With WC, we obtain for a (100)-oriented tetragonal Fe5Co3 surface (I4/mmm) (5.9 Å film) a density of states within about 0.2 eV of the Fermi energy of 0.865 states/eV per atom, a spin polarization around the Fermi energy of -47.01 % and a highest spin magnetic moment among all atomic sites of 2.754 Bohr magnetons.
Calculations on a (10-10)-oriented trigonal discandium carbide surface (P-3m1) (8.5 Å film) with DFT (PBEsol) yield a density of states within about 0.2 eV of the Fermi energy of 1.133 states/eV per atom.
Calculations on BaAu5 (P6/mmm) with optPBE-vdW yield a density of states within about 0.2 eV of the Fermi energy of 0.382 states/eV per atom.
With HISS, we obtain for tetragonal Pd2InAl (P4/mmm) a density of states within about 0.2 eV of the Fermi energy of 0.240 states/eV per atom.
With DFT (PBEsol), we obtain for a (100)-oriented orthorhombic Pd5Zn2Si surface (Pbam) (8.1 Å film) a density of states within about 0.2 eV of the Fermi energy of 0.384 states/eV per atom.
With hybrid DFT (HSE06), we obtain for a (0001)-oriented film of Ta2Nb5 (about 13 Å thick ({111} on the underlying cubic axes), with Ti for the outermost Ta) a density of states within about 0.2 eV of the Fermi energy of 1.028 states/eV per atom.
With optPBE-vdW, we obtain for a (100)-oriented monoclinic Ba2Cu4Zn5 surface (C2/m) (15.3 Å film) a density of states within about 0.2 eV of the Fermi energy of 0.460 states/eV per atom.
Calculations on the (110) surface of RhAuCuZn (F-43m) (8.5 Å film) with HSE12s yield a density of states within about 0.2 eV of the Fermi energy of 0.196 states/eV per atom.